crystal  symmetry  system  functional  remark  result
orthorhombic MnCd₄Se₂Te₃  Imm2, No. 44  -  PBEsol  not the ground state; without LO-TO splitting  highest-frequency Γ mode without LO–TO splitting 196 cm-1
tetragonal sodium indium gallium selenide Na₂InGaSe₄  I-42m, No. 121  -  PBEsol  -  effective mass of electrons 0.16 mₑ
orthorhombic Ti-Nb-Ru-Ga compound TiNbRu₃Ga  Amm2, No. 38  -  MACE-MPA-0 (machine-learned potential)  -  V/N 14.8 Å³/atom
tetragonal zirconium nitride Zr₂N  I4₁/amd, No. 141  -  WC  -  electronic density of states near the Fermi level (within about 0.2 eV) 0.407 states/eV per atom
trigonal rubidium lanthanum tin bromide RbLaSnBr₆  P312, No. 149  (11-20) biaxial strain, ε = +1%  r2SCAN  -  strain-induced change in total energy 0.244 meV/atom; average of the two in-plane principal stresses (tension taken as positive) 0.095 GPa
monoclinic barium tin lead oxide Ba₂SnPbO₆  C2/m, No. 12  +2% uniaxial strain parallel to [100]  PBEsol  -  theoretical minimum direct energy gap 0.540 eV
cubic V₄SiTe₈  F-43m, No. 216  -  LDA  -  theoretical bandgap 0.00 eV
Y3ZrO  Pm-3m  -  AM05  -  electronic density of states near the Fermi level (within about 0.2 eV) 1.255 states/eV per atom
K2Ca2IBr5  P1  -  r2SCAN  -  max. Γ phonon freq. (computed cell) 212.7 cm-1; excess enthalpy over a mechanical mixture of R-3 KCaBr₃ and R-3 KCaI₃ 3.514 meV/atom
ZrMo2O8  Pmn21  -0.8% biaxial strain in the (001) plane  HSE06  -  theoretical minimum direct energy gap 4.791 eV
trigonal Li-Pd-Cu compound Li₂PdCu₉  P-3m1, No. 164  -  r2SCAN  -  formation energy from the elements -0.04 eV/atom
orthorhombic BiN₂F₅  Immm, No. 71  +3.6% shear deformation between [010] and [100]  r2SCAN+D3(BJ)  doubtful: the differences between the cells may be largely numerical noise or rounding; without LO-TO splitting  highest-frequency Γ mode without LO–TO splitting 2417 cm-1
trigonal Ge₂As₂Te₅  P-3m1, No. 164  -0.75% uniaxial strain parallel to [11-20]  CAM-B3LYP  -  theoretical bandgap 2.37 eV
Zr3GeO8  C2/m  -  PBEsol  -  theoretical minimum direct energy gap 2.232 eV
orthorhombic Fe-Co-Ni compound Fe₃CoNi₂  Pmmm, No. 47  -  MEAM (force field)  -  B0 193 GPa
orthorhombic zirconium palladium bismuth arsenide Zr₃Pd₄BiAs₃  I222, No. 23  -  r2SCAN  -  effective mass of electrons 0.43 mₑ
cubic Ba-Y-Pd compound BaY₃Pd  Pm-3m, No. 221  -  PBEsol  doubtful  electronic density of states near the Fermi level (within about 0.2 eV) 1.435 states/eV per atom
orthorhombic Sn₂Sb₃As₃  Fmm2, No. 42  -  r2SCAN+SOC  -  theoretical bandgap 0.00 eV
tetragonal AlAuSiSe₄  I-4, No. 82  -  vdW-DF3-opt1  -  mh* (harmonic average over directions) 1.124 mₑ; shear modulus (VRH average) 22.16 GPa; isotropic Young's modulus in the Voigt–Reuss–Hill (VRH) scheme 57.01 GPa; C11 62.28 GPa; C12 32.40 GPa
tetragonal In₅PAs₄  I-4m2, No. 119  (001) biaxial strain, ε = +2.4%  SevenNet-l3i5+D3(BJ) (machine-learned potential)  -  V/N 28.6 Å³/atom
CaHgF4  P4/nmm  2 + 2 superlattice  r2SCAN  -  ρ 6.283 g cm⁻³; average nearest-neighbour interatomic distance 2.378 Å; cell length a 3.893 Å; lattice parameter c 11.05 Å; average nearest-neighbor distance around Ca (CN = 8) 2.368 Å; average nearest-neighbor distance around Hg (CN = 8) 2.405 Å
tetragonal Cu₂YGeAs  I4mm, No. 107  -  r2SCAN+SOC  -  electronic density of states near the Fermi level (within about 0.2 eV) 0.460 states/eV per atom
orthorhombic lanthanum phosphide La₂P  Pnnm, No. 58  -  r2SCAN  without LO-TO splitting  highest-frequency Γ mode without LO–TO splitting 266 cm-1
MgZnTe2  P-4m2  -  PBEsol  without LO-TO splitting  highest-frequency Γ mode without LO–TO splitting 276 cm-1
orthorhombic Ga₃InSbAs₃  Amm2, No. 38  0.5 GPa  SevenNet-l3i5 (machine-learned potential)  without LO-TO splitting  highest-frequency Γ mode without LO–TO splitting 217 cm-1
monoclinic gold gallium selenide AuGaSe₂  C2, No. 5  -  PBEsol  -  B0 39 GPa
tetragonal Hf-Ta-Al compound HfTa₂Al₄  I4/mmm, No. 139  -  PBEsol  -  lowest ω_opt(Γ) (< 0 if imaginary) 78.52 cm-1; phonon-limited basal-plane resistivity at 300 K 47.37 μΩ-cm; phonon-limited resistivity along the c axis at 300 K 34.71 μΩ-cm; EPC constant λ 0.215; electron MFP at 300 K 9.776 nm
tetragonal titanium vanadium germanide TiVGe  P4/nmm, No. 129  -  HSE06  -  electronic density of states near the Fermi level (within about 0.2 eV) 0.445 states/eV per atom
tetragonal ScSr₂SbO₆  I4/m, No. 87  (110) biaxial strain, ε = +1.6%  r2SCAN+rVV10  -  strain-induced change in total energy 7.058 meV/atom; average of the two in-plane principal stresses (tension taken as positive) 5.311 GPa
Ga4TeSeS2  Cm  +2% biaxial strain in the (100) plane, other dimensions held  HSE06+D3(BJ)  without LO-TO splitting  highest-frequency Γ mode without LO–TO splitting 341 cm-1
cubic Mg-Rh-Ga compound MgRh₂Ga  Fm-3m, No. 225  -  vdW-DF-C09  -  V/N 14.0 Å³/atom
rhombohedral scandium iodide ScI₃  R-3, No. 148  (0001) biaxial strain, ε = +3%  HSE06+D3  -  V/N 42.2 Å³/atom